According to r2SCAN + transition-state theory with a kT/h prefactor, O vacancy near the amorphous Al2O3/amorphous InGaZnO4 interface (5.1 Å into the amorphous Al2O3 from interface 1, total charge +2, reaction: H in the O vacancy + H on a nearby anion → the vacancy + H2) (remark: one path at one site in one model; not checked against measurements) has a log10(kf/s⁻¹) with zero-point energy correction at 125 °C of -7.2, a log10(kf/s⁻¹) with zero-point energy correction at 400 °C of 1.3, a log10(k_reverse [s⁻¹]) at 125 °C, incl. ZPE of 7.6 and a log10(k_reverse [s⁻¹]) at 400 °C, incl. ZPE of 10.0. According to HSE06 + transition-state theory with a kT/h prefactor, a silicon dangling bond with three silicon back bonds near the interface of HfO2 on SiO2/Si(001) (0.6 Å into the Si from interface 4, the lower (001) face of Si against SiO2, total charge 0, reaction: Si-F + H2O → Si-OH + HF) (remark: one path at one site in one model; not checked against measurements) has a log10(kf/s⁻¹) with zero-point energy correction at 125 °C of -3.3, a log10(kf/s⁻¹) with zero-point energy correction at 400 °C of 3.6, a log10(k_reverse [s⁻¹]) at 125 °C, incl. ZPE of 0.6 and a log10(k_reverse [s⁻¹]) at 400 °C, incl. ZPE of 5.8.